Calculated properties

HSE06+SOC gives free carriers (electrons) in Al2Os (space group I4/mmm) a highest power factor over relaxation time (with a coefficient of at least 100 microvolt per K, 300 K) of 27 ×10¹⁰ W/(m K² s).

HSE06+SOC gives electrons in alpha-YSF (space group P4/nmm) a highest power factor over relaxation time (300 K) of 3.1 ×10¹⁰ W/(m K² s), a highest power factor over relaxation time (600 K) of 8.6 ×10¹⁰ W/(m K² s) and a highest power factor over relaxation time (900 K) of 16 ×10¹⁰ W/(m K² s).